PBE0-1/3 run on Ag2 As1 Ga1 Se4 [I-4] finished: calculated band gap = 2.5 eV
HSE06+D3(BJ) run on C4H4Br2HgN2 [C2/c] (remark: doubtful) finished: directionally averaged hole effective mass (harmonic mean) = 0.888 m0